compound	space group	case	functional	result
SnMoSSe3	P3m1	-	PBE	density of states within about 0.2 eV of the Fermi level 0.383 states/eV per atom
MoSi2-type Hf2Cu	I4/mmm	+1.6% (001) biaxial strain	vdW-DF-C09	density of states within about 0.2 eV of the Fermi level 0.555 states/eV per atom; mean Fermi velocity 3.948 10⁵ m/s; energy relative to the unstrained cell 5.322 meV/atom; mean in-plane stress, positive in tension 2.761 GPa
L12 Pt3Ag	Pm-3m	+1.5% (110) biaxial strain	LDA	density of states within about 0.2 eV of the Fermi level 0.874 states/eV per atom; energy relative to the unstrained cell 7.758 meV/atom; mean in-plane stress, positive in tension 5.608 GPa
Li4Ag2ZnSn	R3m	-	PBE+D3(BJ)	density of states within about 0.2 eV of the Fermi level 0.270 states/eV per atom
MgHfFe2Pt2	Imm2	+2% biaxial strain in the (001) plane, other dimensions held	PBE	density of states within about 0.2 eV of the Fermi level 0.713 states/eV per atom; spin polarisation near the Fermi level -30.85 %; largest spin moment on one atom 2.531 μB; energy relative to the unstrained cell 13.12 meV/atom; mean in-plane stress, positive in tension 6.537 GPa
MoCu2Al	P4/mmm	-	LDA	density of states within about 0.2 eV of the Fermi level 0.298 states/eV per atom; mean Fermi velocity 6.286 10⁵ m/s
GaAl2	P-3m1	-2.4% (0001) biaxial strain	PBEsol	density of states within about 0.2 eV of the Fermi level 0.400 states/eV per atom; energy relative to the unstrained cell 9.568 meV/atom
TiCoIrAl	P4mm	-	LDA	density of states within about 0.2 eV of the Fermi level 0.910 states/eV per atom; mean Fermi velocity 2.295 10⁵ m/s; spin polarisation near the Fermi level 0.01 %; largest spin moment on one atom 0.107 μB
TiSSe	-	two-dimensional (2D) nanosheet, +1.5% in-plane uniaxial strain perpendicular to the shortest lattice vector	PBEsol	density of states within about 0.2 eV of the Fermi level 0.251 states/eV per atom; energy relative to the unstrained cell 1.082 meV/atom; uniaxial stress, positive in tension 0.914 N/m
VTiCN	P4/mmm	-	PW91	density of states within about 0.2 eV of the Fermi level 0.518 states/eV per atom; mean Fermi velocity 4.976 10⁵ m/s
ZrTiVN3	P3m1	+1.6% [1-100] uniaxial strain, lateral dimensions fixed	MS2	density of states within about 0.2 eV of the Fermi level 0.513 states/eV per atom
TaWMoP3	R3	-	r2SCAN	density of states within about 0.2 eV of the Fermi level 0.467 states/eV per atom
Nb3Pt3SnGeSi2	Pm	keeping the Nb3Co3SnGeSi2 lattice	rev-vdW-DF2	density of states within about 0.2 eV of the Fermi level 0.432 states/eV per atom
MoTaSe2Te2	P3m1	-	rev-vdW-DF2	density of states within about 0.2 eV of the Fermi level 0.546 states/eV per atom
CaLaRu2O6	Fm-3m	-	r2SCAN	density of states within about 0.2 eV of the Fermi level 0.375 states/eV per atom; spin polarisation near the Fermi level -85.56 %; largest spin moment on one atom 0.880 μB
Hg2TeS	P4/mmm	at 1 GPa	revTPSS	density of states within about 0.2 eV of the Fermi level 0.425 states/eV per atom; mean Fermi velocity 6.928 10⁵ m/s